Simulation summary

r2SCAN meta-GGA gives Sn2PtPdTi2 [Pm, monoclinic] a formation energy of -0.78 eV atom⁻¹.

r2SCAN meta-GGA gives V3Ge5 [Pnna] an electron occupation of the 3d subshell per vanadium atom of 4.0, a DOS-weighted average of E − E_F over occupied V 3d states of -1.42 eV, an electron occupation of the 4s subshell per germanium atom of 1.5, a DOS-weighted average of E − E_F over occupied Ge 4s states of -8.09 eV, an electron occupation of the 4p subshell per germanium atom of 2.7 and a DOS-weighted average of E − E_F over occupied Ge 4p states of -3.06 eV.

r²SCAN+rVV10 predicts that ZnSr2Sb2 [Ibam, orthorhombic] has an energy above the convex hull of 0.0 meV per atom, a cohesive energy per atom of 3.25 eV atom⁻¹, a density of 5.11 g/cm³ and an E_form (SOC) of -1.017 eV atom⁻¹.

r2SCAN meta-GGA predicts that NaGaSe2O8 [C2/m, monoclinic] has a m*_h,b of 1.4 m₀, an effective hole mass 18° away from the [10−1] direction of 1.8 m₀ and an effective hole mass 11° away from the [101] direction of 19 m₀.